First-principles data

r2SCAN+rVV10 gives a neutral Mg atom on Al's site in clean AlSb(110) (1.61 nm² cell) a Mg Bader charge, top atomic layer of 1.49 e, a Mg Bader charge, second atomic layer of 1.54 e, a net atomic charge of Mg from Bader analysis, third layer of 1.54 e, a magnesium Bader charge, fourth atomic layer of 1.54 e and a net atomic charge of Mg from Bader analysis, sixth layer of 1.54 e.
r2SCAN+rVV10 predicts that a top Mg atom (originally bonded to 5 Cl) carrying 1 PF3 on MgCl2(10-14) (1.56 nm² cell) has an atomic charge of Mg from Bader analysis of 1.73 e, a total Bader charge of the ligands of -0.02 e, a displacement of the Mg atom away from the surface of 0.09 angstrom, a shortest surface bond of the Mg atom of 2.42 angstrom and a number of surface atoms still bonded to the Mg atom of 5.
r2SCAN+rVV10 predicts that the magnesium interstitial (Mgᵢ) in orthorhombic antimony selenide (space group Pnma, No. 62) has a net atomic charge of Mg from Bader analysis, defect charge state +2 of 1.66 e and a net atomic charge of Mg from Bader analysis, defect charge state 0 of 1.62 e.
r2SCAN+rVV10 predicts that a neutral Mg atom on In's site in adsorbate-free InSb(110) (1.80 nm² slab cell) has a Mg Bader charge, top atomic layer of 1.48 e, a Mg Bader charge, second atomic layer of 1.53 e, a net atomic charge of Mg from Bader analysis, third layer of 1.54 e, a magnesium Bader charge, fourth atomic layer of 1.54 e and a net atomic charge of Mg from Bader analysis, sixth layer of 1.54 e.